At the r2SCAN level, rhombohedral ruthenium tin silicide Ru4SnSi3 (space group R3, rhombohedral) (NSP calculation) shows a shear modulus G of 98 GPa and a tensile modulus of 254 GPa.

At the r2SCAN level, hexagonal BaAgSn intermetallic (space group P6_3/mmc, hexagonal) (NSP calculation) shows a shear modulus G of 15 GPa and a tensile modulus of 40 GPa.

At the r2SCAN level, cubic lutetium thallium boride Lu3TlB (space group Pm-3m, cubic) shows a shear modulus G of 52 GPa and a tensile modulus of 125 GPa.

According to r2SCAN, tetragonal CoLaSiH (space group P4/nmm, tetragonal) has a shear modulus G of 62 GPa and a tensile modulus of 153 GPa.

At the PBE level, monoclinic La4Ni3Zn5 intermetallic (space group Pm, monoclinic) shows a shear modulus G of 16.2 GPa and a tensile modulus of 45 GPa.

At the r2SCAN level, GdCo2Ni2B4 (space group P42mc) shows a shear modulus G of 85 GPa and a tensile modulus of 227 GPa.

At the r2SCAN level, VOs (space group Pm-3m) (no spin) shows a shear modulus G of 128 GPa and a tensile modulus of 338 GPa.

At the r²SCAN+rVV10 level, tetragonal cesium indium tin telluride CsInSnTe4 (space group I-4, tetragonal) shows a shear modulus G of 3.6 GPa and a tensile modulus of 9.9 GPa.

According to r2SCAN, orthorhombic GdNiPb intermetallic (space group Pnma, orthorhombic) has a shear modulus G of 36 GPa and a tensile modulus of 95 GPa.

According to r²SCAN+rVV10, orthorhombic barium lutetium indium selenide Ba2LuInSe5 (space group Cmc2_1, orthorhombic) has a shear modulus G of 24 GPa and a tensile modulus of 60 GPa.

At the r2SCAN level, hexagonal GdNi5 intermetallic (space group P6/mmm, hexagonal) shows a shear modulus G of 76 GPa and a tensile modulus of 198 GPa.

At the r2SCAN level, orthorhombic Nb3B4H4 (space group Cmmm, orthorhombic) (NSP calculation) shows a shear modulus G of 53 GPa and a tensile modulus of 128 GPa.

According to r2SCAN, double perovskite HfMgLa2O6 has a shear modulus G of 80 GPa and a tensile modulus of 205 GPa.

At the r2SCAN level, orthorhombic ScVRe intermetallic (space group Cmcm, orthorhombic) shows a shear modulus G of 41.8 GPa and a tensile modulus of 115 GPa.

According to r2SCAN, orthorhombic europium tantalum boride EuTa2B6 (space group Immm, orthorhombic) has a shear modulus G of 162 GPa and a tensile modulus of 388 GPa.

According to r²SCAN+rVV10, CdLu2S4 thiospinel has a shear modulus G of 25 GPa and a tensile modulus of 68 GPa.